Calculated properties

Crystal & Space group & Case & Method & Remark & Result & measured \\
\hline
Ru3Ga & Pm-3m & - & DFT (r2SCAN) & - & c44 75.42 GPa; ν_VRH 0.410; aggregate compressional wave velocity VP 5.411 km s⁻¹; isotropic aggregate VS 2.114 km s⁻¹; ΘD (elastic) 297.5 K & - \\
MgZn2Se3 & I-4m2 & - & SevenNet-l3i5 (machine-learned potential) & - & c44 24.44 GPa; ν_VRH 0.344; aggregate compressional wave velocity VP 4.118 km s⁻¹; isotropic aggregate VS 2.007 km s⁻¹; ΘD (elastic) 230.3 K & - \\
Mo2Ta2S5Te3 & P3m1 & - & rVV10 & - & c44 10.30 GPa; maximum spin magnetic moment on a single atom 0.218 Bohr magnetons; ν_VRH 0.274 & - \\
Sc2FeSn4Ge2 & I4/mmm, No. 139 & - & MACE-MPA-0 (machine-learned potential) & - & c44 0.42 GPa; ν_VRH 0.447; aggregate compressional wave velocity VP 3.406 km s⁻¹; isotropic aggregate VS 1.052 km s⁻¹; ΘD (elastic) 127.9 K & - \\
Zn7Se6Te & R3m & - & Stillinger-Weber (force field) & - & c44 24.33 GPa; ν_VRH 0.314; aggregate compressional wave velocity VP 4.619 km s⁻¹; isotropic aggregate VS 2.404 km s⁻¹; ΘD (elastic) 278.9 K & - \\
KCd2Hg2Sb3 & R-3m, No. 166 & - & PET-MAD-S 1.6 (machine-learned potential) & - & c44 10.28 GPa; ν_VRH 0.270; aggregate compressional wave velocity VP 2.593 km s⁻¹; isotropic aggregate VS 1.456 km s⁻¹; ΘD (elastic) 151.7 K & - \\
ordered MgSe0.8Te0.2 & I4/m, No. 87 & - & PET-OMAD-S+D3(BJ) (machine-learned potential) & - & c44 37.53 GPa; ν_VRH 0.228; aggregate compressional wave velocity VP 5.184 km s⁻¹; isotropic aggregate VS 3.076 km s⁻¹; ΘD (elastic) 371.0 K & - \\
Pd3InSnBi & R3, No. 146 & - & PET-OMAD-S (machine-learned potential) & - & c44 37.16 GPa; ν_VRH 0.438 & - \\
Sn2TeS6 & P-31m & - & MACE-MPA-0+D3(BJ) (machine-learned potential) & - & c44 7.98 GPa; ν_VRH 0.276 & - \\
Nb3Ru4Cu & I4/mmm, No. 139 & - & PET-OMat-S (machine-learned potential) & - & c44 87.94 GPa; ν_VRH 0.344; aggregate compressional wave velocity VP 5.612 km s⁻¹; isotropic aggregate VS 2.739 km s⁻¹; ΘD (elastic) 368.4 K & - \\
TaMoCo5Ru & P4/mmm & - & MACE-MPA-0 (machine-learned potential) & - & c44 152.1 GPa; ν_VRH 0.286; aggregate compressional wave velocity VP 5.997 km s⁻¹; isotropic aggregate VS 3.286 km s⁻¹; ΘD (elastic) 471.3 K & - \\
Cs3MoO8 & I-42m, No. 121 & - & PET-OMat-S (machine-learned potential) & - & c44 8.65 GPa; ν_VRH 0.329; aggregate compressional wave velocity VP 2.994 km s⁻¹; isotropic aggregate VS 1.512 km s⁻¹; ΘD (elastic) 185.8 K & - \\
Au8Ge & I4/mmm, No. 139 & - & PET-MAD-S 1.6 (machine-learned potential) & - & c44 13.62 GPa; ν_VRH 0.444 & - \\
Mg3Hg4Se7 & R3m, No. 160 & - & PET-MAD-S 1.6 (machine-learned potential) & - & c44 13.21 GPa; ν_VRH 0.361; aggregate compressional wave velocity VP 3.327 km s⁻¹; isotropic aggregate VS 1.553 km s⁻¹; ΘD (elastic) 170.8 K & - \\
Fe3CoPdMn & P3m1, No. 156 & - & PET-OMat-S (machine-learned potential) & - & c44 51.42 GPa; ν_VRH 0.318; aggregate compressional wave velocity VP 4.814 km s⁻¹; isotropic aggregate VS 2.487 km s⁻¹; ΘD (elastic) 356.9 K & - \\
Cu3VSSe3 & R3m, No. 160 & - & PET-OMat-S+D3(BJ) (machine-learned potential) & - & c44 27.31 GPa; ν_VRH 0.274; aggregate compressional wave velocity VP 3.791 km s⁻¹; isotropic aggregate VS 2.117 km s⁻¹; ΘD (elastic) 258.7 K & - \\
Mg4PdAg2 & R-3m, No. 166 & - & PET-OMat-S (machine-learned potential) & - & c44 23.75 GPa; ν_VRH 0.320; aggregate compressional wave velocity VP 4.159 km s⁻¹; isotropic aggregate VS 2.141 km s⁻¹; ΘD (elastic) 264.6 K & - \\
MnMo7 & P4/mmm, No. 123 & - & PET-OMat-S (machine-learned potential) & - & c44 88.23 GPa; ν_VRH 0.302; aggregate compressional wave velocity VP 5.983 km s⁻¹; isotropic aggregate VS 3.187 km s⁻¹; ΘD (elastic) 427.8 K & - \\
Hf5C4O & R-3m & - & SevenNet-l3i5 (machine-learned potential) & - & c44 91.58 GPa; ν_VRH 0.284; aggregate compressional wave velocity VP 5.319 km s⁻¹; isotropic aggregate VS 2.922 km s⁻¹; ΘD (elastic) 417.4 K & - \\
Mn2VGa3 & P4/mmm, No. 123 & - & PET-OMat-S (machine-learned potential) & - & c44 76.78 GPa; highest Γ-point phonon frequency of the simulation cell 267.5 1/cm; ν_VRH 0.297; aggregate compressional wave velocity VP 5.042 km s⁻¹; isotropic aggregate VS 2.709 km s⁻¹; ΘD (elastic) 376.9 K & - \\
ordered Pt2Ge0.5Si0.5 & P4/mmm, No. 123 & - & PET-OMat-S (machine-learned potential) & - & c44 48.78 GPa; ν_VRH 0.360; aggregate compressional wave velocity VP 4.161 km s⁻¹; isotropic aggregate VS 1.947 km s⁻¹; ΘD (elastic) 256.7 K & - \\
ZrCoNi2Al4 & P4/mmm, No. 123 & - & PET-OMat-S (machine-learned potential) & - & c44 89.12 GPa; ν_VRH 0.282; aggregate compressional wave velocity VP 6.322 km s⁻¹; isotropic aggregate VS 3.481 km s⁻¹; ΘD (elastic) 479.9 K & - \\
uranium oxysulphide & P4/nmm, No. 129 & - & DFT-PBEsol & - & c44 48.78 GPa; ν_VRH 0.313; aggregate compressional wave velocity VP 4.649 km s⁻¹; isotropic aggregate VS 2.427 km s⁻¹; ΘD (elastic) 324.7 K & - \\
Ba6Re2N6O & R-3, No. 148 & - & PET-OMat-S (machine-learned potential) & - & c44 18.19 GPa; ν_VRH 0.267; aggregate compressional wave velocity VP 3.575 km s⁻¹; isotropic aggregate VS 2.017 km s⁻¹; ΘD (elastic) 234.8 K & - \\
Al5PtCo2 & I4/mmm, No. 139 & - & PET-OMat-S (machine-learned potential) & - & c44 59.11 GPa; ν_VRH 0.311; aggregate compressional wave velocity VP 5.737 km s⁻¹; isotropic aggregate VS 3.002 km s⁻¹; ΘD (elastic) 420.5 K & - \\
NbAu2Co & P4/mmm, No. 123 & on the lattice of NbIr2Co & PET-OMat-S (machine-learned potential) & - & c44 122.1 GPa; ν_VRH 0.426; aggregate compressional wave velocity VP 4.894 km s⁻¹; isotropic aggregate VS 1.758 km s⁻¹; ΘD (elastic) 245.2 K & - \\
zinc-blende cadmium(II) sulfide & - & - & DFT-PBEsol & - & c44 26.53 GPa; ν_VRH 0.370; aggregate compressional wave velocity VP 4.203 km s⁻¹; isotropic aggregate VS 1.911 km s⁻¹; ΘD (elastic) 219.9 K & CdS (P63mc): Poisson's ratio = 0.38, longitudinal speed of sound = 4.5 km/s (single crystal, 300 K, piezoelectrically active mode), transverse speed of sound = 1.8 km/s (300 K), Debye temperature = 215 K (from elastic constants, low-temperature limit, T = 0) \\
Nb5W4Mo & P4/mmm & - & SevenNet-l3i5 (machine-learned potential) & - & c44 52.16 GPa; ν_VRH 0.400; aggregate compressional wave velocity VP 4.990 km s⁻¹; isotropic aggregate VS 2.034 km s⁻¹; ΘD (elastic) 266.2 K & - \\
NiAg4Al5 & P3m1, No. 156 & - & EAM (force field) & doubtful: it relaxed to a cell whose proportions differ from the given one's by over 8% & c44 21.22 GPa; ν_VRH 0.357 & - \\
BaPbCoGe2 & I4mm & - & SevenNet-l3i5 (machine-learned potential) & - & c44 19.02 GPa; ν_VRH 0.343; aggregate compressional wave velocity VP 3.378 km s⁻¹; isotropic aggregate VS 1.650 km s⁻¹; ΘD (elastic) 192.9 K & - \\
B7P2AsSb4 & R3m, No. 160 & - & PET-MAD-S 1.6 (machine-learned potential) & - & c44 90.31 GPa; ν_VRH 0.186; Vickers hardness (empirical model) 15.01 GPa; aggregate compressional wave velocity VP 6.950 km s⁻¹; isotropic aggregate VS 4.318 km s⁻¹; ΘD (elastic) 567.6 K & - \\
NpPt2Ge2 & I4/mmm, No. 139 & - & DFT-PBEsol & not the ground state & c44 55.78 GPa; maximum spin magnetic moment on a single atom 3.610 Bohr magnetons & - \\